Computed values

Bi5SbSeTe8, sheet, +2% biaxial strain in its plane by r2SCAN => electron affinity 4.78 eV
MgGeBr6, ultrathin sheet by r2SCAN => electron affinity 5.44 eV
MoO3, ultrathin sheet, strained -1.5% along both in-plane axes by PBE => electron affinity 6.78 eV
Ga4TeSeS2, ultrathin sheet by HSE06@PBE (remark: doubtful) => electron affinity 3.85 eV
ordered Hf0.5Zr0.5S2, ultrathin sheet by PBE => electron affinity 5.20 eV
ScSbSeTe2, ultrathin sheet, strained +2.4% along both in-plane axes by revTPSS (remark: doubtful) => electron affinity 5.17 eV
BiSbSe3, ultrathin sheet, strained +1% along both in-plane axes by PBE => electron affinity 5.18 eV
As2O3, sheet by PBE+D3 => electron affinity 1.72 eV
WMoSe4, sheet by HSE06@PBE => electron affinity 3.25 eV
GeSb2Se4, sheet, +1% uniaxial strain in its plane, at right angles to a shortest lattice vector by LDA (remark: doubtful) => electron affinity 4.87 eV
Sn3Se5S, sheet, +2% biaxial strain in its plane by LDA => electron affinity 5.65 eV
InTe, ultrathin sheet, strained -1% along both in-plane axes by PBE0@PBE => electron affinity 3.37 eV
WMoSe3Te, ultrathin sheet, uniaxial Δa/a0 = +1.5% at fixed transverse dimensions, with a the shortest lattice vector by rev-vdW-DF2 (remark: doubtful) => electron affinity 4.19 eV
CrGaS2Cl2, ultrathin sheet by RPBE (remark: doubtful) => electron affinity 6.10 eV
WMo3O12, sheet by LDA (remark: doubtful) => electron affinity 8.29 eV
ordered GaSe0.25S0.75, ultrathin sheet by PBEsol (remark: doubtful) => electron affinity 3.80 eV
GeBi2STe3, ultrathin sheet, +4.5% in-plane uniaxial strain perpendicular to the shortest lattice vector by LDA (remark: doubtful) => electron affinity 5.50 eV
MoSeTe, ultrathin sheet, strained +2.4% along both in-plane axes by LDA (remark: doubtful) => electron affinity 4.67 eV
ordered Hf0.5Zr0.5Se2, ultrathin sheet by HSE06 => electron affinity 4.92 eV
Bi4S3Te3, sheet, +1% uniaxial strain in its plane, at right angles to a shortest lattice vector by PBEsol (remark: doubtful) => electron affinity 4.42 eV
ZrPI, sheet, +3% biaxial strain in its plane by PBEsol (remark: doubtful) => electron affinity 4.78 eV
ordered MoSe1.5S0.5, ultrathin sheet by r2SCAN (remark: doubtful) => electron affinity 4.31 eV
ordered GeS1.5Se0.5, ultrathin sheet by PBEsol (remark: doubtful) => electron affinity 5.66 eV
ordered AlSe0.5S0.5, ultrathin sheet, strained +2% along both in-plane axes by HSE06@PBE (remark: doubtful) => electron affinity 3.67 eV